DFT results

When CsTlF3 [Fm-3m] is calculated with GLLB-SC, the hole effective mass mh* harmonically averaged over directions is 1.011 m₀.

When ordered Ba0.5Sr0.5O [No. 166] (-1.5% biaxial strain parallel to (0001)) is calculated with DFT-PBE (remark: doubtful), the hole effective mass mh* harmonically averaged over directions is 1.067 m₀.

When GeSi2N4 [No. 74] (+1.6% biaxial strain parallel to (001)) is calculated with DFT-PBEsol, the hole effective mass mh* harmonically averaged over directions is 0.687 m₀, the strain energy is 7.000 meV/atom and the average in-plane stress (tensile positive) is 7.904 GPa.

We ran LAK on anti-Ruddlesden-Popper Sr4Sb2O [No. 139] and found that its hole effective mass mh* harmonically averaged over directions is 0.329 m₀.

We ran AM05 on CuLuSrS3 [No. 63] and found that its hole effective mass mh* harmonically averaged over directions is 0.550 m₀.

When ordered Cd0.25Zn0.75S [No. 156] (+2% biaxial strain parallel to (0001)) is calculated with TPSS, the hole effective mass mh* harmonically averaged over directions is 0.502 m₀.

We ran optB88-vdW on ScInSi2O7 [C2] (at 12 GPa) and found that its hole effective mass mh* harmonically averaged over directions is 2.086 m₀.

When Al2GaN3 [No. 156] is calculated with DFT-PBEsol (remark: doubtful), the hole effective mass mh* harmonically averaged over directions is 0.573 m₀.

We ran AM05 on Al2ScIn3N6 [No. 157] (uniaxial [11-20] strain of -2.4%) and found that its hole effective mass mh* harmonically averaged over directions is 0.505 m₀, its strain energy is 4.027 meV/atom and its axial stress under uniaxial loading (tensile positive) is -3.903 GPa.

We ran DFT-r2SCAN on alpha-GaN and found that its hole effective mass mh* harmonically averaged over directions is 0.434 m₀. Experimentally, GaN (P63mc) has a hole mass of 0.6 m_e (density-of-states).

When Pb2CaWO6 [Fm-3m] is calculated with DFT-PBEsol (remark: doubtful), the hole effective mass mh* harmonically averaged over directions is 1.835 m₀.

We ran DFT-PBE on MgZnO2 [Pmn21] (-1% biaxial strain in the (001) plane) and found that its hole effective mass mh* harmonically averaged over directions is 0.847 m₀, its strain energy is 1.542 meV/atom and its average in-plane stress (tensile positive) is -1.933 GPa.

When pyrochlore Hf2La2O7 [No. 227] is calculated with DFT-PBEsol (remark: doubtful), the hole effective mass mh* harmonically averaged over directions is 0.758 m₀.

When CrSbO4 [No. 63] is calculated with DFT-r2SCAN (remark: not the ground state; doubtful), the hole effective mass mh* harmonically averaged over directions is 1.886 m₀.

We ran DFT-PBE on Sc2Ti2O7 [C2/m] (-0.75% biaxial strain in the (010) plane) (remark: doubtful) and found that its hole effective mass mh* harmonically averaged over directions is 1.321 m₀.

We ran DFT-PBEsol on ordered PbTi0.5Zr0.5O3 [No. 124] and found that its hole effective mass mh* harmonically averaged over directions is 0.463 m₀.